When Ru(CH2CHCH2)2(cod) adsorbed on Ru(0001) precovered with 10.1 H per nm² (1.59 nm² cell, cod: 1,5-cyclooctadiene) is calculated with rev-vdW-DF2 (remark: this method missed its lab check on clean surfaces; the search may have missed a lower arrangement of the layer), the Ead (negative = bound) is -1.26 eV. When CoCp(CO)2 adsorbed on Ge(100)-(2×1), with one OH and one H on each dimer, and every OH on the same side of the row (coverage 0.78 per nm², intact) is calculated with r2SCAN+rVV10 (remark: not checked against measurements; at best metastable, as a reacted form is lower in r2SCAN+rVV10), the energy of adsorption, negative when adsorption is favorable is -0.65 eV. When CH3 adsorbed on Si-terminated MnP-type RhSi(011) (axes b < a < c) precovered with 4.4 CH2CHCH2 per nm² (1.58 nm² cell) is calculated with RPBE//rev-vdW-DF2 (remark: the same calculation in rev-vdW-DF2 missed its lab check on clean surfaces; the layer rearranges into a higher form than its reference, and a lower one may exist), the Ead (negative = bound) is -1.48 eV and the adsorption energy penalty vs. the clean surface (positive = weaker binding) is 0.77 eV. We ran RPBE//rev-vdW-DF2 on (CH₃)₂NNH₂ on Br/Mo(110) at an Br precoverage of 5.3 atoms/nm² (1.12 nm² cell) (remark: the same calculation in rev-vdW-DF2 missed its lab check on clean surfaces) and found that its Ead (negative = bound) is 0.33 eV and its adsorption energy penalty vs. the clean surface (positive = weaker binding) is 0.95 eV. We ran r2SCAN+rVV10//rev-vdW-DF2 on the iodine adatom on the (111) face of rhodium with a pre-existing C5H5 adlayer of 1.9 rings per nm² (1.57 nm² cell) (remark: the same calculation in rev-vdW-DF2 missed its lab check on clean surfaces; the slab's lower magnetic state isn't used) and found that its Ead (negative = bound) is -3.55 eV. We ran ωB97M-V//r2SCAN+rVV10 on GeH₄ on the wurtzite ZnO(101̄0) facet, hydroxylated with 3.0 terminal and 3.0 bridging OH per nm² and carrying 3.0 H₂O per nm² (coverage 0.75 per nm², intact) (remark: not checked against measurements) and found that its energy of adsorption, negative when adsorption is favorable is -0.32 eV. We ran rev-vdW-DF2//r2SCAN+rVV10 on SiH3(NMe2) adsorbed on hydroxylated MgO(111), with 13.1 bridging OH per nm² (coverage 1.09 per nm², intact) (remark: not checked against measurements) and found that its energy of adsorption, negative when adsorption is favorable is -0.41 eV. When CH₃OH adsorbed on the Ir(111) surface with 1.9 preadsorbed acetylacetonate ligands per nm² (1.61 nm² cell, acac: acetylacetonate) is calculated with r2SCAN+rVV10//rev-vdW-DF2 (remark: the same calculation in rev-vdW-DF2 missed its lab check on clean surfaces), the Ead (negative = bound) is -1.01 eV.